Calculated properties

Formula; Space group; Case; Theory; Volume [Å³ per atom]
Hf3N8Zr5; P-6m2, #187; P-6m2 configuration, 12% heteroatomic pairs; DFT-LDA; 11.4
MoW3; R-3m, #166; -; r2SCAN meta-GGA; 15.9
Al8Fe7Ga8Ti6; Fm-3m, #225; -; DFT (PBE); 14.5
Hg3ZnTe4; P-4m2; +2.4% biaxial strain in the (001) plane; Stillinger-Weber (force field); 32.9